Tricarbonyl(cycloheptatriene)molybdenum adsorbed on a full inhibitor layer of acetic acid (bound by AcOH → C2H3O2* + ½ H2; 7.4 per nm²) on clean (110) facet of W (1.48 nm² periodic slab, gas held at 10 Pa) was studied in transition-state theory on optB88-vdW//r2SCAN+rVV10 (remark: not checked against measurements; with estimated vibrations), where its log10 θ_mol,eq (fractional, non-reactive) at 250 °C equals -7.4.
A Zn atom (with a share of the trapped electrons; neighbours O at 1.96, 2.09 and 2.34 Å; nearest metal Zn at 2.49 Å; 2.47 Å from the defect) at interstitial H (charge -1; as a hydroxyl; nearest metals Ga at 2.4 Å, Zn at 2.5 Å, Zn at 2.5 Å, Zn at 2.9 Å and Ga at 3.1 Å) in amorphous InGaZnO4 of low density (5.53 g/cm³) was studied in r2SCAN ΔSCF (remark: not checked against measurements; a learned potential made the glass; it may ionize in a larger cell; metals trap two of the electrons, and in HSE06 such forms are almost never as stable as charge +1; includes a lasting rearrangement of the glass; without the cell's charged background, about 0.2 eV higher per unit of positive charge), where its core-electron binding energy shift ΔCEBE of Zn 2p from the Zn mean in the defect-free film equals -0.20 eV.
Within RPBE-D3//r2SCAN+rVV10, CH₄ on hydroxylated monoclinic HfO₂(1̄11) with 2.3 terminal and 2.3 bridging OH per nm² (molecular adsorption, coverage 0.76 nm⁻²) (remark: not checked against measurements) is found to have an adsorption energy, negative when adsorption is favourable of -0.25 eV.
gaseous IrF2(OH) (name: difluoro(hydroxo)iridium) was studied in B2GP-PLYP-D3(BJ)//ωB97X-D3(BJ) (remark: not checked against measurements), where its IP_vert equals 10.44 eV, its adiabatic ionization energy equals 9.71 eV, its vertical electron affinity EA_v equals 2.14 eV, its AEA equals 2.58 eV and its VDE (anion) equals 3.01 eV.
Within r2SCAN + spin-orbit coupling + Boltzmann transport with a constant relaxation time, Ir₃Ge₇ (Im3̄m) (cell and coordinates from the r²SCAN meta-GGA) (remark: the same calculation in r2SCAN missed its lab check on Hall coefficients for a constant mean free path) is found to have a weak-field ordinary Hall coefficient at 295 K of 52.4 ×10⁻¹⁰ m³/C.
Within HISS, an O vacancy near the interface of amorphous Al2O3 on amorphous In3GaZn2O8 (2.1 Å into the amorphous Al2O3 from interface 2, at a site bonded to 2 Al) (remark: one site in one model; shallow levels aren't counted; a lower structure may be missing) is found to have a charge state stable throughout the band gap of amorphous In₃GaZn₂O₈ of 2 e.
Within transition-state theory with Eckart tunneling on ωB97M-V//ωB97X-D3(BJ), the gas-phase reaction Si(CH3)3(NHSi(CH3)3) + SiF(OH)(OSiH3)2 → Si(CH3)3(OSiF(OSiH3)2) + Si(CH3)3(NH2) (second reactant: a molecular model of a silanol beside a fluoride; surface modeled: silica) (remark: not checked against measurements) is found to have a log10 of the per-collision reaction probability at 100 °C in the high-pressure limit of -16.2, a log10 of the per-collision reaction probability at 200 °C in the high-pressure limit of -14.7, a log10 of the per-collision reaction probability at 300 °C in the high-pressure limit of -13.8 and a log10 of the per-collision reaction probability at 400 °C in the high-pressure limit of -13.1.
the reaction Ru(cymene)* → Ru(cyclo[C(C(CH3)2)CHCHC(CH3)CHCH])* + H* on Ru(0001) (cymene: p-cymene) was studied in harmonic transition-state theory on r2SCAN+rVV10//rev-vdW-DF2 (remark: the same calculation in rev-vdW-DF2 missed its lab check on barriers), where its log10 of the forward rate constant in s⁻¹ at 200 °C equals 5.1, its log10 of the forward rate constant in s⁻¹ at 300 °C equals 6.5, its log10 of the forward rate constant in s⁻¹ at 400 °C equals 7.6 and its log10 of the reverse reaction rate per site in s⁻¹ at unit coverages and 300 °C equals -0.5.
A nearest-neighbor Oᵢ–P_Ge pair in Ge-I (at the measured lattice, charge +1, atom: Ge with 1 O at 1.84 Å and 3 Ge at 2.42 to 2.43 Å, 1.8 Å from the defect) was studied in PBEsol ΔSCF on r2SCAN geometries (remark: such values missed their lab check; one k-point can split like atoms by about 0.3 eV; it made Ge-O's shifts about four times too small), where its ΔE_B(Ge 2p) relative to the perfect crystal equals 0.67 eV.
Within ωB97M-V//r2SCAN+rVV10, the reaction In* + Al(CH3)3(g) → [1 Al in In's place]* + In(CH3)3(g) at a top In atom (originally bonded to 5 O) on clean In₂O₃(111), bixbyite (D5_3) structure (A = 1.78 nm² per surface cell) (remark: not checked against measurements) is found to have an energy of reaction for the conversion of -1.61 eV.
CH₂CCH(a) → CHCCH(a) + H(a) on the Mo(111) facet was studied in optB88-vdW//rev-vdW-DF2 (remark: not checked against measurements), where its energy of reaction with all species adsorbed separately equals -0.11 eV.
Within DFT (r2SCAN), substitutional Ge solute on the N site at a coherent (111) twin boundary in BN (F4̄3m) (rotation-type twin, total supercell charge -1) is found to have a Bader charge of Ge at the site nearest the fault plane of 0.36 e, a distance between germanium and its closest atom, for Ge on the site nearest the fault plane of 1.809 Å, a net atomic charge of Ge from Bader analysis, far from the fault of 0.37 e and a Ge nearest-neighbour distance far from the fault plane of 1.807 Å.
Y₂Ni₂In (P4/mbm) (cell and coordinates from the r²SCAN meta-GGA) was studied in DFT-PBEsol, where its ρ₀λ product along a (constant mean free path approximation) equals 16.6 ×10⁻¹⁶ Ω m², its ρλ along the c axis at constant λ equals 12.7 ×10⁻¹⁶ Ω m² and its constant-mean-free-path ρλ (harmonic mean over the three principal axes) equals 15.1 ×10⁻¹⁶ Ω m².
the transition state of the gas-phase insertion MoH2Cp2 + SiH2 → MoH(SiH3)Cp2 (singlet path) was studied in ωB97X-D3(BJ), where its imaginary frequency magnitude equals 720 cm⁻¹ and its Hirshfeld group charge Q of the atoms originating from the first reactant equals 0.35 e.
the reaction Zr(Cp)* + H* → Zr* + CpH* on Si-terminated ZrSi2(021) (axes c < a < b) was studied in r2SCAN+rVV10//rev-vdW-DF2 (remark: this method puts whole depositions too far uphill), where its energy of reaction with all species adsorbed separately equals 1.95 eV.
the transition state on the gas-phase abstraction pathway from SiH(CH₃)₃ + H to SiH(CH₂)(CH₃)₂ + H₂ (doublet reaction channel) was studied in ωB97X-D3(BJ), where its r(C–H) for the bond being broken equals 1.38 Å, its Mayer bond order of the breaking C–H bond equals 0.44, its H–H bond-forming distance equals 0.94 Å and its MBO of the forming H–H bond equals 0.52.
An O atom (bonded to 1 In, 1 Ga and 2 Zn at 1.86 to 2.13 Å) in In-Ga-Zn oxide (amorphous, 1:1:2 metal atomic ratio) (pristine, quenched model 4) was studied in DFT (r2SCAN) (remark: such values missed their lab check; a learned potential made the glass), where its ¹⁷O QCC (C_Q) equals 3.66 MHz and its EFG asymmetry parameter η equals 0.55.
Within DFT (LDA), lithium- and hafnium-codoped wurtzite AlN, with 2.08% and 4.17% of cation sites occupied, respectively (zero external stress, random alloy modelled by one Al₄₅Hf₂LiN₄₈ SQS, no domain walls) (remark: not checked against measurements) is found to have an elastic modulus C11 of 371 GPa, an elastic modulus C12 of 142 GPa, an elastic modulus C13 of 118 GPa, an elastic modulus C33 of 325 GPa and an elastic modulus C44 of 110 GPa.
Within transition-state theory on r2SCAN+rVV10, MoF6 adsorbed on a full inhibitor layer of butylphosphonic acid (bound by BuPO3H2 → PC4H10O3* + ½ H2; 5.6 per nm²), less one molecule per cell, on TiN(100) (clean surface) (slab cell with a surface area of 1.78 nm²) (remark: not checked against measurements; it binds more strongly between the inhibitors; the adsorbed precursor is ionized, so this holds only at about one per cell; with estimated vibrations) is found to have a molecular desorption activation energy from the local Arrhenius slope at 400 °C of 1.54 eV, a log10 of the prefactor of molecular desorption in s⁻¹ at 400 °C of 15.3, a log10 of the molecular desorption rate constant in s⁻¹ at 250 °C of 0.5, a log10 of the molecular desorption rate constant in s⁻¹ at 400 °C of 3.8 and a log10 of the molecular desorption rate constant in s⁻¹ at 550 °C of 5.9.
Within r2SCAN with semicore states, an O atom (bonded to 3 In at 2.08 to 2.17 Å) in amorphous InZnO_x (In/Zn = 1/5) (pristine, quenched model 1) (remark: such values missed their lab check; a learned potential made the glass) is found to have a ¹⁷O QCC (C_Q) of 3.38 MHz.
Within r2SCAN+rVV10, SiH3(NEt2) adsorbed on bare Ir(111) (coverage 0.98 per nm², reacted: split into SiC4H10N (on Ir) and 3 × H (on Ir), 3 Si-H bonds opened) is found to have a nonlocal correlation contribution to the adsorption energy (dispersion) of -0.65 eV.
Within DFT (r2SCAN), brittle cleavage parallel to the (112̄0) crystallographic plane of WC (P6̄m2) (WC-type, cleaved between atomic planes spaced 1.46 Å apart, both surfaces W/C-terminated) (remark: r2SCAN probably overstates the clean faces' magnetism) is found to have a cohesive stress at a rigid separation of 0.15 Å of 38.7 GPa, a cohesive stress at a rigid separation of 0.3 Å of 60.1 GPa, a cohesive stress at a rigid separation of 0.45 Å of 69.4 GPa, a cohesive stress at a rigid separation of 0.55 Å of 70.8 GPa, a cohesive stress at a rigid separation of 0.6 Å of 70.4 GPa and a cohesive stress at a rigid separation of 0.8 Å of 64.0 GPa.
Within r2SCAN+rVV10, P21/c ZrO₂ co-doped with 3.12% Al on the cation sublattice and 1.56% F on the anion sublattice (zero pressure, one Zr₃₁AlO₆₃F SQS) is found to have a mass density of 5.754 g cm⁻³ and an effective phonon frequency of the polar modes of 349 cm⁻¹.
interstitially incorporated Zn in amorphous TiO₂ (charge state +2, averaged over cells) was studied in r2SCAN+rVV10 on r2SCAN geometries (remark: not checked against measurements; a learned potential made the glass), where its barrier to diffuse 10 Å from its lowest-energy site equals 2.01 eV.